## Hg5ZnSe3Te3 (P3m1)
PET-MAD-S 1.6 (machine-learned potential) results
G_VRH: 13.57 GPa
Young's modulus E in the Hill approximation: 36.84 GPa
stiffness matrix element C11: 60.62 GPa
stiffness matrix element C12: 35.44 GPa
stiffness matrix element C13: 28.97 GPa
stiffness matrix element C33: 81.60 GPa

## Hf3AlN2 (Immm)
hybrid DFT (HSE06) results
average DOS within approximately ±0.2 eV of the Fermi level: 0.235 states/eV per atom